When cubic Ta₂CrFe (space group No. 225) (+3% biaxial strain in the (001) plane) is calculated with TM, the mean atomic volume is 15 Å³ per atom. We ran PET-OMat-S (machine-learned potential) on hexagonal YTiPt₄Al₂ (space group No. 187) and found that its mean atomic volume is 18 Å³ per atom. We ran r2SCAN on monoclinic ordered In₀.₂Al₀.₈Sb (space group No. 8) and found that its mean atomic volume is 30 Å³ per atom. We ran PBEsol on Cs3RbC4N4 (space group Fmm2) and found that its mean atomic volume is 29 Å³ per atom. We ran BEEF-vdW on tetragonal MgInI₂Cl (space group No. 123) and found that its mean atomic volume is 35 Å³ per atom. When tetragonal MgCdGe₂P₄ (space group No. 82) is calculated with r2SCAN, the mean atomic volume is 22 Å³ per atom. We ran LDA on trigonal In₅GaSe₃S₃ (space group No. 156) (+2.25% biaxial strain in the (0001) plane) and found that its mean atomic volume is 26 Å³ per atom. When cubic Ti₃P (space group No. 223) is calculated with optB88-vdW, the mean atomic volume is 15 Å³ per atom.